First-principles data

Q: What does r2SCAN+rVV10 give for a Si atom (in C5H12CuSi; bonded to 4 C) of the adsorbed product of the step O-H* + Cu(hfac)(vtms) → O-Cu(vtms)* + Hhfac (vtms = vinyltrimethylsilane) on hydroxylated monoclinic HfO₂ (1̄11) facet with 2.3 terminal OH and 2.3 μ-OH groups per nm² (surface coverage 0.76 nm⁻²) (remark: the product may have lower forms)?
A: The d_min(Si–C) is 1.87 Å, the maximum bond distance r_max(Si–C) is 1.88 Å and the vertical distance above the highest heavy atom of the adsorbate-free surface is 2.6 Å.